MgTaIrZn [F-43m, #216], (110) facet, 8.9 Å film
functional: LDA
remark: doubtful: it includes the strain energy of another functional's geometry
surface energy per unit area: 2.0 J/m^2

Rb2NiBr5 [I4mm, #107], (100) facet, 7.4 Å film
functional: GGA-PBEsol
surface energy per unit area: 0.1 J/m^2

SrNbO3 [R-3c, #167], (11-20) facet, 8.5 Å film
functional: LDA
remark: doubtful: it includes the strain energy of another functional's geometry
surface energy per unit area: 1.7 J/m^2

Mg5Rh6Sn [Cmmm], (010) surface, 19.7 Å film
functional: HISS
remark: doubtful: it includes the strain energy of another functional's geometry
surface energy per unit area: 1.8 J/m^2